Calculated properties

[transition-state theory on r²SCAN+rVV10] low-density amorphous form of SiO2, one Xe atom, closest guest–host pair Xe···O at 3.08 Å, in one cell's bottleneck, bounded by a ring of 10 Si plus 10 O and centred 2.88 Å from the nearest atom of the glass without the guest (remark: not checked against measurements; the glass is a bond-switching model; the top is approximate, as no saddle converged; uncertain by an order of magnitude or more; a real film may be far more permeable): log10(P in mol/m/s/Pa) for the given cell, dilute-gas regime, 200 °C = -16.7, log10(P in mol/m/s/Pa) for the given cell, dilute-gas regime, 400 °C = -16.0, log10(P in mol/m/s/Pa) for the given cell, dilute-gas regime, 900 °C = -15.1
[transition-state theory on r²SCAN+rVV10] Si40O40N18C10H14 model of amorphous SiOCN with 11 at.% hydrogen, one Cl2 molecule, in the ring of 8 Si, 1 C, 2 N and 5 O atoms forming one cell's bottleneck, centered 2.14 Å from the closest atom of the undeformed glass, with a closest contact of 2.41 Å between Cl and H (remark: not checked against measurements; the glass is a bond-switching model; for the intact gas, which may also react with the glass; uncertain by an order of magnitude or more; a real film may be far more permeable): log10(P in mol/m/s/Pa) for the given cell, dilute-gas regime, 200 °C = -22.5, log10(P in mol/m/s/Pa) for the given cell, dilute-gas regime, 400 °C = -20.6
[transition-state theory on PBE0-D3(BJ) on r²SCAN+rVV10 geometries] hydrogenated amorphous SiC with 42 atomic percent hydrogen (simulated as Si40C44H60), one CO2 molecule (remark: not checked against measurements; the glass is a bond-switching model; for the intact gas, which may also react with the glass; uncertain by an order of magnitude or more; a real film may be far more permeable; in some cells the barrier is only a lower bound for its path): log10 P (P in mol m⁻¹ s⁻¹ Pa⁻¹, dilute gas, 25 °C, median of 5 cells) = -44.4, log10 P (P in mol m⁻¹ s⁻¹ Pa⁻¹, dilute gas, 200 °C, median of 5 cells) = -33.9, log10 P (P in mol m⁻¹ s⁻¹ Pa⁻¹, dilute gas, 400 °C, median of 5 cells) = -28.5
[transition-state theory on r²SCAN+rVV10] methyl-terminated OSG (SiCOH) with Me/Si ≈ 0.67 (Si27C18O45H54 cell), one Cl2 molecule, single-cell bottleneck, center-to-nearest-atom distance 1.81 Å in the pristine glass, closest approach 2.61 Å between Cl and H (remark: not checked against measurements; the glass is a bond-switching model; may hold only below about 10^5 Pa; for the intact gas, which may also react with the glass; a lower path may be missing; the top is approximate, as no saddle converged; uncertain by an order of magnitude or more; a real film may be far more permeable): log10(P in mol/m/s/Pa) for the given cell, dilute-gas regime, 25 °C = -27.2
[transition-state theory on r²SCAN+rVV10] Si4O5N2 with an amorphous structure, one He atom, closest guest–host pair He···O at 2.33 Å, in one cell's bottleneck, bounded by a ring of 7 Si, 3 N and 4 O and centred 2.21 Å from the nearest atom of the glass without the guest (remark: not checked against measurements; a learned potential made the glass; uncertain by an order of magnitude or more; a real film may be far more permeable): log10(P in mol/m/s/Pa) for the given cell, dilute-gas regime, 25 °C = -16.8, log10(P in mol/m/s/Pa) for the given cell, dilute-gas regime, 200 °C = -15.4, log10(P in mol/m/s/Pa) for the given cell, dilute-gas regime, 400 °C = -14.7, log10(P in mol/m/s/Pa) for the given cell, dilute-gas regime, 900 °C = -13.9
[transition-state theory on PBE0-D3(BJ) on r²SCAN+rVV10 geometries] a-Si:H (10% H, H12Si108 cell), one HCl molecule (remark: not checked against measurements; a learned potential made the glass; for the intact gas, which may also react with the glass; may be too low, as a cell with no path isn't counted; uncertain by an order of magnitude or more; a real film may be far more permeable): log10 P (P in mol m⁻¹ s⁻¹ Pa⁻¹, dilute gas, 25 °C, median of 2 cells) = -52.3, log10 P (P in mol m⁻¹ s⁻¹ Pa⁻¹, dilute gas, 200 °C, median of 2 cells) = -38.7, log10 P (P in mol m⁻¹ s⁻¹ Pa⁻¹, dilute gas, 400 °C, median of 2 cells) = -31.8
[transition-state theory on r²SCAN+rVV10] amorphous hydrogenated carbon (a-C:H) containing 36 at.% hydrogen (C96H54 model), one NH3 molecule, one simulation cell's bottleneck, ring of 17 C atoms, centered 1.54 Å from the closest atom of the pristine glass, closest contact H···H = 1.67 Å (remark: not checked against measurements; the glass is a bond-switching model; may hold only below about 10^4 Pa; for the intact gas, which may also react with the glass; uncertain by an order of magnitude or more; a real film may be far more permeable): log10(P in mol/m/s/Pa) for the given cell, dilute-gas regime, 25 °C = -47.8